Sr_{As} in As2Se3 (space group C2/m) (4i Wyckoff site, 3 Se neighbours, mean distance 2.47 Å) was studied in DFT-HSE06 (remark: a charge may not be stable; a further charge may be stable; this method missed its lab check), where its highest stable charge equals 1 e and its lowest stable charge equals -1 e. One CH4 molecule in amorphous TiSi2O6 (at one cell's bottleneck, in a ring of 3 Ti, 4 Si and 7 O atoms, centred 2.17 Å from the nearest atom of the undisturbed glass, closest contact H to O 2.09 Å) was studied in r²SCAN+rVV10 (remark: not checked against measurements; a learned potential made the glass; counted from a lower form of the glass), where its barrier to diffusion (highest point of the easiest path through the glass, relative to the lowest site) equals 1.87 eV. An ordered monolayer of the carboxylic acid C5H10O2 (R-COOH → RCOO* + ½ H2, R = butyl) on bare CoSi2(111), ending in a Si-Co-Si trilayer (5.47 molecules per nm², 2 per cell) was studied in rev-vdW-DF2 (remark: this kind of calculation missed its lab check; such changes were mostly too negative; includes a rearrangement of the surface), where its change in work function on coating equals -3.03 eV. Within DFT-r2SCAN, Rh on In's site in zinc-blende InP (space group F-43m) (net spin 1 μB at charge +1 and 2 μB at charge 0) (remark: the spin is unsure; such values missed their lab check) is found to have an emission width at 0 K (electron capture at charge +1) of 0.12 eV and an emission width at 0 K (hole capture at charge 0) of 0.12 eV.